Calculated properties

formula, case, functional, remark, result
"Cl-terminated Si(100)-(2×1), one Cl per dimer atom", "etch step Cl(g) → Cl (on the site's own Si), with the surface's Ge-Si (the named bond) parted (the first reaction of Cl• near the Si-Ge back bond of (*Ge)(*Si)SiCl2; once the site has reacted with 1 Cl2; Ge in place of one of the site's Si neighbours), 1.18 nm² surface cell", transition-state theory on HSE06-D3(BJ)//r2SCAN+rVV10, this method missed its lab check on barriers; another bond may react more easily; includes the strain of a crowded layer; semilocal DFT tends to lower or remove radicals' barriers; the path was followed in a higher electronic state; the saddle may be that of another motion, "base-10 logarithm of the forward rate constant in s⁻¹ at 25 °C, with the adsorbed state as the initial state 9.8; base-10 logarithm of the forward rate constant in s⁻¹ at 250 °C, with the adsorbed state as the initial state 10.8; base-10 logarithm of the forward rate constant in s⁻¹ at 600 °C, with the adsorbed state as the initial state 11.3"
uncovered Si0.5Ge0.5(001) growth surface with 2×1 surface symmetry, "reaction SiH3CH3(g) → SiH2CH3* + H* (dissociative adsorption) at the two atoms of one dimer (bare Si and bare Si), 2.46 nm² surface cell", transition-state theory on rev-vdW-DF2//r2SCAN+rVV10, r2SCAN+rVV10 missed its lab check on barriers; one random arrangement of the alloy, "base-10 logarithm of the rate constant (s⁻¹) at 800 °C, with the adsorbed state as the initial state 10.7; base-10 logarithm of the rate constant (s⁻¹) at 1000 °C, with the adsorbed state as the initial state 11.0"